Simulation summary

formula; case; theory; remark; core-level Zr 3d5/2 binding-energy shift (relative to the substrate's own line) [eV]; initial-state part of the Zr 3d5/2 shift (relative to the substrate's own line) [eV]; final-state (screening) part of the Zr 3d5/2 shift (relative to the substrate's own line) [eV]
hydroxylated monoclinic ZrO2(-111), with 4.5 bridging OH per nm²; "Zr atom (in C7H10NZr; bonded to N and 6 C, and to 2 O of the surface) of the adsorbed product of the step O-Zr(C5H5)(NMe2)2* → O-Zr(C5H5)(NMeCH2)* + HNMe2 (earlier: ZrCp(NMe2)3 binds at O-H and loses NMe2 as HNMe2), coverage 0.75 per nm²"; r2SCAN ΔSCF on r2SCAN+rVV10 geometries; "its lab check passed, but had no case like this; the product may have lower forms; less sure for a transition metal in a compound"; -1.20; -1.10; -0.10